Within optB88-vdW//rev-vdW-DF2, the reaction Ru(chd)* → Ru(cyclo[CH2CHCHCHCHCH])* + H* on Ru(0001) (chd: 1,3-cyclohexadiene) (remark: the same calculation in rev-vdW-DF2 missed its lab check; the barrier may be too low, as DFT didn't follow the whole path) is found to have an activation barrier from the adsorbed reactant of 0.62 eV.